DFT results

Formula  Space group  Theory  Remark  Θ_CW [K]
tetragonal MgCo3Ga2  P4/mmm  r²SCAN  With all its spins parallel, the crystal lies 33 meV per spin above this order in r2SCAN, which is far less than in the model. So its spins don't follow the model, and none of these values can be relied on  -822
triclinic CuNi2(PO4)2  P-1  r2SCAN+U  -  -35